First-principles data

1. VPt (space group P4/nmm): DFT-PBEsol density of electronic states g(E) within roughly 0.2 eV on either side of the Fermi level 0.856 states/eV per atom, average v_F 3.483 10⁵ m/s
2. CaNiPt₃S₅O₃ (space group Cm): DFT-HSE06 (remark: not the ground state) magnetic moment per atom 0.2 Bohr magnetons per atom
3. MoVGaC (space group P3̄m1): r²SCAN+rVV10 density of electronic states g(E) within roughly 0.2 eV on either side of the Fermi level 0.466 states/eV per atom
4. ordered Sn₀.₆₂₅Ge₀.₃₇₅O (space group I4mm): DFT-HSE06 strong optical absorption onset E_onset at 10 μm⁻¹ 2.951 eV, R(589 nm) 23.07 %, real part of the complex refractive index at 589 nm 2.849, 589 nm extinction coefficient 0.013, real part of the complex refractive index at 193 nm 1.419, 193 nm extinction coefficient 1.625